{"compound": "a-InGaZnO (In:Ga:Zn = 2:3:1)", "system": "In atom (bonded to 5 O at 2.07 to 2.23 Å) (the lower in coupling of 2 such), melt-quench model no. 4, without defects", "method": "HSE06 on r²SCAN geometries", "remark": "such values missed their lab check, which had only other elements; a learned potential made the glass; the sign means little, as η is near 1", "indium-115 quadrupolar coupling C_Q [MHz]": 200}
{"compound": "amorphous In-Ga-Zn oxide (In:Ga:Zn = 3:2:1)", "system": "O atom (bonded to 2 In and 1 Ga at 1.88 to 2.15 Å), defect-free, quenched sample 5", "method": "r²SCAN", "remark": "such values missed their lab check; a learned potential made the glass", "¹⁷O quadrupole coupling constant (C_Q) [MHz]": 5.61, "η_Q": 0.27}
{"compound": "Al2O3", "space_group": "R-3c", "system": "cleavage through a sheet of Ca on Al sites in the (01-12) plane, corundum-type structure, 2.05 Ca per nm² or 1 per 2 primitive cells of the plane, neutral cell, cut between atomic planes 1.35 Å apart, with O outermost on both sides", "method": "r²SCAN+rVV10 on r²SCAN geometries", "remark": "not checked against measurements; may depend on the slab's thickness", "E_seg per Ca atom (bulk → relaxed cleavage surface, negative values weaken cohesion) [eV]": -3.14, "relaxed (W_sep − W_sep,pure)/W_sep,pure [%]": -23.4, "energy per unit cross-sectional area to cleave into two relaxed surfaces [J/m^2]": 3.37}
{"compound": "the gas-phase dissociation BBr3(thf) → BBr3 + THF", "system": "thf: tetrahydrofuran", "method": "CCSD(T)//ωB97X-D3(BJ)", "remark": "not checked against measurements", "D_0 [eV]": 0.89}